Simulation summary

Compound, Space group, Case, Theory, Remark, Result
wurtzite GaN, -, "fluorine–phosphorus defect pair (F_{i}–P_{N}), total spin moment of 1 μB in the +2 charge state and 0 μB in the +1 charge state, with a metastable structure in the +1 charge state", r2SCAN + one-dimensional multiphonon theory with HSE06 coupling, "it has rearranged away from the named sites; one charge is never the lowest (negative U); depends on where the coupling is taken; such values missed their lab check badly, and real capture can be far faster", direct multiphonon capture cross-section at 300 K (hole capture at charge +1) 2.8e-18 cm²
4H-SiC, P63mc, "C on Si's site next to F on C's site, on the hexagonal site of Si and the quasi-cubic site of C, net spin 1 μB at charge 0 and 0 μB at charge -1", HSE06 + one-dimensional multiphonon theory, "such values missed their lab check badly, and real capture can be far faster", direct multiphonon capture cross-section at 300 K (electron capture at charge 0) 1.5e-14 cm²; direct multiphonon capture cross-section at 150 K (electron capture at charge 0) 2.2e-14 cm²; direct multiphonon capture cross-section at 450 K (electron capture at charge 0) 1.1e-14 cm²; direct multiphonon capture coefficient at 300 K (electron capture at charge 0) 2.9e-07 cm³/s; activation energy of the capture cross-section near 300 K (electron capture at charge 0) -0.02 eV